According to HSE03, CsRbPdS2 (Imm2, no. 44) has a mean electron effective mass of 0.97 m_e.
According to PBEsol, the (11-20) surface of RbBiF6 (R-3) (3.9 Å film) has an ionization energy of 9.6 eV.
At the LDA level, Hf2Zr6SiCN4 (C2, no. 5) (remark: doubtful: it includes the strain energy of another functional's geometry) shows an energy of mixing from HfZr3CN2 and HfZr3SiN2 in the Imm2 structure of -3.836 meV/atom.
According to r²SCAN, a (110) film of MnFe2PdNi2 (about 7 Å thick (on the ordered crystal's own axes)) has a work function of 4.6 eV.
At the HSE12s level, ordered Sc0.2In0.4Ga0.4N (R3m, no. 160) shows a calculated widest gap near the Fermi level of 1.682 eV and a calculated gap between filled and empty levels of 1.682 eV.
At the SevenNet-0 (machine-learned potential) level, a (001)-oriented surface of Pt6Cu5As (Immm, no. 71) (11.8 Å film) shows a surface energy of 1.7 J/m2.
According to optB86b-vdW, a neutral Pb-on-Se antisite (site 4 of 4) in MgPb2Se3 (P-3m1, no. 164) (48-atom cell, from the pure elements) (remark: doubtful: it includes the strain energy of another functional's geometry) has a formation energy of 3.7 eV.
At the SG4 level, Bi substituting for Cu (site 2 of 2) in Cu3SbSe4 (I-42m) (1 in 24) (remark: doubtful: it includes the strain energy of another functional's geometry) shows a substitution energy of 1.0 eV.